| crystal | space group | case | theory | remark | result |
|---|---|---|---|---|---|
| pre-reaction complex of the gas-phase protolysis WCl3F2 + HF → WCl2F3 + HCl | - | doublet | ωB97X-D3(BJ) | - | W-Cl bond length (bond that breaks during the reaction) 2.35 Å; Mayer bond order of the reaction's scissile W–Cl bond 0.91; H-F bond length (bond that breaks during the reaction) 0.95 Å; Mayer bond order of the reaction's scissile H–F bond 0.88; distance between the W and F atoms that become bonded in the reaction 2.33 Å; W-F Mayer bond order (bond formed by the reaction) 0.24 |
| an adatom of Ta on free-standing monolayer 2H-MoS2 | - | - | HSE06 | - | most positive thermodynamically stable charge 1 e; lowest thermodynamically stable charge state -1 e |
| SiH2I2 on Cl-terminated Si0.5Ge0.5(100)-(2×1), with one Cl per dimer atom | - | coverage 0.82 per nm², intact | ωB97M-V//r2SCAN+rVV10 | not checked against measurements; one random arrangement of the alloy; at best metastable, as a reacted form is lower in r2SCAN+rVV10 | electronic adsorption energy ΔE_ads, exothermic negative -0.39 eV |
| AlN | F-43m | in shear on (111) along [11-2], other stresses relaxed | r²SCAN | - | true shear stress at a shear strain of 42% 10.9 GPa |
| diffusion of Ar along the fcc Rh Σ5 (310)[001] symmetric tilt GB | - | - | r²SCAN | this method missed its lab check | migration barrier of the Ar_Rh–V_Rh complex in the [001] direction 2.04 eV; migration barrier of the Ar_Rh–V_Rh complex in the [1-30] direction 2.19 eV; Ar interstitial/interstitialcy migration energy, [1-30] direction 1.66 eV |
| [TiCl5(H2O)]²⁻ dianion in the aqueous phase | - | octahedral, doublet | B3LYP-D4/C-PCM with no outer waters | - | min. bond length (Ti-Cl) 2.418 Å; longest Ti–Cl bond 2.493 Å; Ti–O(water) bond distance 2.217 Å |
| hexafluoroacetylacetone (enol) adsorbed on aminated monoclinic HfO2(001), with 3.8 bridging NH2 and 3.8 bridging OH per nm² | - | coverage 0.95 per nm², intact | r2SCAN+rVV10 | the surface is metastable, as it has a lower form; at best metastable, as a reacted form is lower in r2SCAN+rVV10; a bond of the surface opens | surface distortion energy 1.81 eV; distortion energy of the adsorbate, E_dist,ads 2.35 eV; interaction energy (E_int) of the distorted fragments, adsorbate and surface -5.30 eV; non-local van der Waals contribution to the adsorption energy -0.49 eV |
| alpha-Al2O3 | R-3c | Bi on Al's site, net spin 0 μB at charge 0 and 1 μB at charge -1 | r²SCAN | such values missed their lab check | reorganisation energy λ for q = 0, starting at the q = -1 equilibrium geometry 1.52 eV; S (q = 0, from the q = -1 geometry) 42; effective phonon energy ħΩ in charge state 0, along the 0/-1 configuration coordinate 29 meV; effective phonon energy ħΩ in charge state -1, along the 0/-1 configuration coordinate 27 meV; emission linewidth at 0 K for hole capture by the -1 charge state 0.62 eV |
| rupture of the Ti–O linkage of Ti(OSiH3)2(OH)–OSiH3 (a molecular model of titanium silicate) on reaction with H3PO4 in water | - | 3 further explicit waters, etchant at 1 mol/L, a path on which the metal first binds the new group | ωB97M-V/SMD//B3LYP-D4 | this method missed its lab check; rough, as its top isn't a saddle; the metal has fewer neighbors than in many solids, so may react far more easily than its film; the metal may hold too few waters; ωB97M-V's barriers on metals are below measured ones; forms with a further bridge, which can be much lower, were left out | contribution of the gas-phase electronic energy to Δ‡G at T = 25 °C 57.7 kJ/mol; solvation contribution to the Gibbs free energy of activation (implicit solvent, 25 °C) 7.0 kJ/mol; zero-point energy contribution to the Gibbs free energy of activation at 25 °C -9.0 kJ/mol; thermal enthalpy contribution to the Gibbs free energy of activation at 25 °C 0.5 kJ/mol; entropy term (-TΔS) of the free energy barrier at 25 °C -3.2 kJ/mol |
| gaseous SbCl2(PMe3) | - | name: dichloro(trimethylphosphine)antimony | ωB97M-V//ωB97X-D3(BJ) | not checked against measurements | adiabatic EA 2.07 eV |
| amorphous In-Ga-Zn-O (In:Ga:Zn = 1:2:1) | - | Zn atom (bonded to 4 O; 4.00 Å from the defect) at an O vacancy holding one H (charge -1; as H on metal; the missing O was bonded to 2 In and 1 Ga; nearest metals Zn at 1.6 Å, Ga at 1.7 Å, In at 2.3 Å, In at 2.5 Å and In at 3.7 Å) | HSE06 on r2SCAN geometries | such values missed their lab check; a learned potential made the glass; metals trap two of the electrons, and in HSE06 such forms are almost never as stable as charge +1 | electric quadrupole interaction constant C_Q(⁶⁷Zn) 11.5 MHz |
| reaction AlH3(N(CH3)3)* → AlH2(N(CH3)3)* + H* on Al-terminated Al3Ti(110) precovered with 10.0 Cl per nm² | - | 1.4 nm² cell | RPBE//rev-vdW-DF2 | the surface itself rearranges; an adsorbed state may be short-lived; it may split as it lands; the layer has a lower arrangement that the search missed; the layer rearranges into a higher form than its reference, and a lower one may exist; may include a further rebuilding of the surface; no saddle, and the path may rise further; the reactant is unbound in this method, so this means little | energy of the highest point on the proposed path relative to the adsorbed reactant 0.54 eV |
| shorted MIM capacitor with a wurtzite AlN(0001) dielectric and V(111) electrodes | - | 8 cation planes thick, bcc V strained to fit the film, abrupt single-domain model | r2SCAN+rVV10 | not checked against measurements; an electrode reconstructed | mid-film out-of-plane polarization as a fraction of the bulk value 100 % |
| SiH2(NHtBu)2 adsorbed on α-cristobalite SiO2(101) with 4.9 F per nm² | - | coverage 0.61 per nm², intact | ωB97M-V//r2SCAN+rVV10 | not checked against measurements | electronic adsorption energy ΔE_ads, exothermic negative -0.66 eV |
| amorphous In-Ga-Zn-O (In:Ga:Zn = 5:1:6) | - | O atom (bonded to 2 In and 2 Zn; 3.58 Å from the defect) at interstitial H (charge -1; as a hydroxyl; nearest metals Zn at 2.5 Å, Zn at 2.6 Å, Ga at 2.7 Å, In at 2.7 Å and In at 2.8 Å) | LAK on r2SCAN geometries | such values missed their lab check; a learned potential made the glass; it may ionize in a larger cell; metals trap two of the electrons, and in HSE06 such forms are almost never as stable as charge +1; includes a lasting rearrangement of the glass | nuclear quadrupole coupling constant C_Q of ¹⁷O 2.00 MHz |
| Mo(110), with half a layer of O in threefold hollows (2×1) | - | C atom (in C11H19O2; bonded to H and 2 C) of reacted 2,2,6,6-tetramethyl-3,5-heptanedione (enol) (split into C11H19O2 (on Mo) and H (on O)), coverage 0.55 per nm² | RPBE ΔSCF on r2SCAN+rVV10 geometries | its lab check passed, but had no case like this; other products may be lower | C 1s binding energy (referenced to the Fermi level, calibrated to one measured line) 283.96 eV |
| pristine NiAl (110) facet | - | surface Al atom (bonded to 6 Ni and 2 Al, and to Cl of the adsorbate; 0.1 Å above the adsorbate-free surface's top heavy atom; one of 4 alike) beside intact adsorbed NbCl5, coverage 1.08 per nm² | PBEsol ΔSCF on r2SCAN+rVV10 geometries | its lab check passed, but had no case like this | Al 2p3/2 chemical shift referenced to the substrate's own Al 2p3/2 line 0.40 eV |
| reaction Ir(C2H4)2(acac)* → Ir(C2H4)2* + acac* on Ir(211) precovered with 4.4 Al per nm² | - | 1.82 nm² cell, acac: acetylacetonate | harmonic transition-state theory on RPBE//rev-vdW-DF2 | an adsorbed state may be short-lived; the barrier may be far too high, as the path may not begin at the reactant's lowest pose; no saddle was found on the path; may be too fast, as any rise to the separated fragments isn't counted | log10 of the rate constant of the forward reaction in s⁻¹ at 200 °C 13.0; log10 of the rate constant of the forward reaction in s⁻¹ at 300 °C 13.1; log10 of the rate constant of the forward reaction in s⁻¹ at 400 °C 13.1 |
| reaction Ru(C2H5)(Cp)* → Ru(Cp)* + C2H5* on Ru(10-11) | - | - | harmonic transition-state theory on RPBE//rev-vdW-DF2 | the barrier may be too low, as DFT didn't follow the whole path; the barrier may be far too high, as the path may not begin at the reactant's lowest pose | log10 of the reverse reaction rate per site in s⁻¹ at unit coverages and 300 °C -1.8 |
| a shorted capacitor of polar (Pca21) HfO2 (001) between Ti-ended TiN(111) electrodes | - | 8 cation planes thick, rock-salt TiN strained to fit the film, abrupt single-domain model, polarization counted from cubic fluorite, with 1 O added for each outermost cation at its top interface, polarized toward the top interface, at the interface that the polarization points toward | r2SCAN+rVV10 | not checked against measurements | areal density of contacts between oxygen in the film and titanium in the electrode 30.6 per nm²; closest O(film)···Ti(electrode) contact 1.95 Å; mean contact distance between the film's oxygen and the electrode's titanium atoms 2.14 Å; areal density of contacts between hafnium in the film and titanium in the electrode 26.7 per nm²; closest Hf(film)···Ti(electrode) contact 2.87 Å; mean contact distance between the film's hafnium and the electrode's titanium atoms 3.42 Å |
| supported Fe_2 cluster on a single layer of MoSe2 | - | unreacted with the surface | r2SCAN+rVV10 | this method missed its lab check; rests on an intact structure that is metastable against reacting with the surface; the flat form isn't level | E(heaped or upright) − E(flat-lying) 0.03 eV |
| magnesium-doped tetragonal Hf0.75Zr0.25O2 (space group P42/nmc) with Mg on 6.25% of its cation sites and compensating vacancies on 3.12% of its O sites | - | stress-free, one quasi-random Hf23Zr7Mg2O62 cell | HSE06 | not checked against measurements; the tetragonal cell is distorted, and is tetragonal only on average | minimum pseudocubic lattice parameter 5.077 Å; intermediate pseudocubic lattice constant 5.078 Å; pseudocubic long-axis length 5.153 Å |
| abstraction reaction Cu(iPr-amd) + O -> Cu(CH3CH(CH3)NC(CH2)NCH(CH3)CH3) + OH (gas phase) | - | iPr-amd: N,N'-diisopropylacetamidinate | PBE0-D3(BJ)//ωB97X-D3(BJ) | the same calculation in ωB97M-V missed its lab check on transition metals' reaction enthalpies | ΔH_rxn at 298 K -34.6 kJ/mol |
| W2C | P-31m | vacancy-mediated migration of Li, on W's site, paired with a vacancy of W | r²SCAN | not checked against measurements | binding energy of the solute–vacancy pair (positive values mean binding) 0.19 eV |
| shorted MIM capacitor with a wurtzite Al0.67Sc0.33N(0001) dielectric and Mo(110) electrodes | - | 8 cation planes thick, ordered alloy with zigzag chains of the rarer cation, bcc Mo strained to fit the film, single domain, with In in place of all the outermost cations at its top interface, polarized away from the top interface | HSE06 band edges on the r2SCAN+rVV10 line-up | this method missed its lab check; an interface reacted | n-type SBH (polarization away from the interface) 1.82 eV; E_C − E_F at the interface that the polarisation points towards 1.70 eV; hole Schottky barrier height with polarization pointing away from the interface 2.29 eV; hole injection barrier at the electrode to which the polarization points 2.41 eV |
| protonolysis reaction SnHCl3(g) + H2(g) → SnH2Cl2(g) + HCl(g) | - | - | ωB97M-V//ωB97X-D3(BJ) | - | Eckart κ(T) for the highest transition state at T = 100 °C 2.6; Eckart κ(T) for the highest transition state at T = 200 °C 1.8; Eckart κ(T) for the highest transition state at T = 300 °C 1.4; Eckart κ(T) for the highest transition state at T = 400 °C 1.3 |
| gas-phase abstraction TaH3Cp2 + NH2 → TaH2Cp2 + NH3 | - | - | ωB97M-V//ωB97X-D3(BJ) | - | Eckart κ(T) for the highest transition state at T = 100 °C 1; Eckart κ(T) for the highest transition state at T = 200 °C 1; Eckart κ(T) for the highest transition state at T = 300 °C 1; Eckart κ(T) for the highest transition state at T = 400 °C 1 |
| AlAs | F-43m | under a constant hydrostatic pressure of 8 GPa, in shear on (111) along [11-2], other stresses relaxed, stress and strain counted from the hydrostatic state | GGA-PBEsol | - | true shear stress at a shear strain of 1.4% 0.42 GPa; true shear stress at a shear strain of 3.5% 0.96 GPa; true shear stress at a shear strain of 7% 1.73 GPa; true shear stress at a shear strain of 10.5% 2.34 GPa; true shear stress at a shear strain of 14% 2.78 GPa; true shear stress at a shear strain of 17.5% 3.08 GPa |
| WSi2 | I4/mmm | complex of one Si atom on an W site and one W vacancy | RPBE + transition-state theory with r2SCAN vibrations | the same calculation in r2SCAN missed its lab check on diffusion in compounds; a lower path may exist | log10 of the defect diffusion coefficient along the c axis in cm²/s at 300 °C -55.0 |
| C-type Y2O3 | - | H interstitial (H_i), net spin 1 μB at charge 0 and 0 μB at charge -1, in a metastable form at charge 0 | DD-r2SCAN + one-dimensional multiphonon theory with HSE06 coupling | one charge is never the lowest (negative U); the host also self-traps holes; from an extrapolated curve; such values missed their lab check badly, and real capture can be far faster | direct multiphonon-emission cross section for valence-band hole capture at room temperature, q = -1 7.9e-17 cm² |
| wz-ZnO with Sn and compensating vacancies on 4.17% and 4.17% of the cation lattice sites, respectively | - | stress-free, one quasi-random Zn44Sn2O48 cell, uniform polarization reversal through the layered hexagonal structure | r²SCAN | the same calculation in r2SCAN+rVV10 missed its lab check; real films switch at far lower fields | intrinsic switching field from the maximum slope of the energy path, forward 10.9 MV/cm; intrinsic coercive field for backward switching, from the steepest slope of the energy path 11.9 MV/cm |
| amorphous In-Ga-Zn-O (In:Ga:Zn = 1:4:1) | - | O atom (neighbours Ga at 1.93 Å (which has 4 O), Ga at 1.94 Å (4 O), In at 2.33 Å (5 O), In at 2.41 Å (5 O); 2.8 Å from the defect) at an O vacancy (charge +2; the missing O was bonded to 3 Ga; nearest metals Ga at 1.7 Å, Ga at 2.3 Å, Ga at 2.3 Å, Ga at 3.4 Å and Ga at 3.6 Å), 1 eV broadening, energy scale calibrated to ZnO's measured peak | LAK with a full core hole on r2SCAN geometries | such values missed their lab check; a learned potential made the glass | O K-edge absorption threshold (taken at a cross-section of 0.25 Mb) 532.35 eV; center of mass of the O K-edge XAS spectrum between 528 and 548 eV 538.23 eV; oxygen K-edge absorption peak energy (1st of 3 peaks) 533.7 eV; energy of the 2nd of 3 maxima in the oxygen K-edge X-ray absorption spectrum 538.0 eV; E_peak (O K-edge absorption, peak 3 of 3) 545.4 eV |